PBEsol + dilute-defect thermodynamics run on Pd2Si (space group P-62m), 0.2 at.% excess Pd (remark: the same calculation in r2SCAN missed its lab check on diffusion in compounds; may not be converged with the cell's size; the crystal distorts easily, so it may depend on the cell) finished: effective activation energy for diffusion along c via the Pd antisite-vacancy pair at 300 °C (formation + migration) = 0.72 eV